tetragonal Bi$_4$AuRh (I422, tetragonal)
functional: PBE
electronic density of states near the Fermi level (within about 0.2 eV): 0.530 states/eV per atom

L12 Pt3Zn (Pm-3m), +2% uniaxial strain along [001]
functional: PBEsol
electronic density of states near the Fermi level (within about 0.2 eV): 0.902 states/eV per atom
energy relative to the unstrained structure: 2.395 meV/atom
axial stress under uniaxial loading (tensile positive): 2.974 GPa

hexagonal NbVN$_2$ (P6$_3$/mmc, hexagonal)
functional: AM05
electronic density of states near the Fermi level (within about 0.2 eV): 0.302 states/eV per atom

WGeSi (I4mm), at 3 GPa
functional: r2SCAN
electronic density of states near the Fermi level (within about 0.2 eV): 0.098 states/eV per atom

hexagonal CdPbSe$_2$ (P$\bar{6}$m2, hexagonal)
functional: LDA
remark: doubtful
electronic density of states near the Fermi level (within about 0.2 eV): 0.047 states/eV per atom

orthorhombic Co$_2$CS (Pmn2$_1$, orthorhombic), under biaxial strain of -1.5% in the (010) plane
functional: LDA
electronic density of states near the Fermi level (within about 0.2 eV): 0.727 states/eV per atom

ReMoNb$_2$SeS$_7$, sheet
functional: GFN1-xTB (tight binding)
electronic density of states near the Fermi level (within about 0.2 eV): 0.473 states/eV per atom

Ag6ZnSi (Pmm2), +0.75% biaxial strain in the (001) plane
functional: WC
electronic density of states near the Fermi level (within about 0.2 eV): 0.239 states/eV per atom
energy relative to the unstrained structure: 0.941 meV/atom
average in-plane stress (tensile positive): 1.237 GPa

rock-salt HgTe (Fm-3m)
functional: PBEsol
electronic density of states near the Fermi level (within about 0.2 eV): 0.564 states/eV per atom
average electron speed at the Fermi level: 8.565 10⁵ m/s

Cd5Sn (R32)
functional: optB88-vdW
remark: doubtful: the k-mesh, or the interpolation on it, may be too coarse
electronic density of states near the Fermi level (within about 0.2 eV): 0.423 states/eV per atom

orthorhombic MoNbO$_5$ (Amm2, orthorhombic)
functional: PBEsol
electronic density of states near the Fermi level (within about 0.2 eV): 0.276 states/eV per atom
spin polarization P close to the Fermi level: 24.20 %

L10 AgAu (P4/mmm, tetragonal)
functional: LDA
electronic density of states near the Fermi level (within about 0.2 eV): 0.296 states/eV per atom
average electron speed at the Fermi level: 12.06 10⁵ m/s